Computed values

When a (11-20)-oriented film of indium(III) nitride (InN) (thickness ≈ 7 Å, Ga substituted for the outermost In) is calculated with PBEsol, the electron affinity χ is 4.92 eV.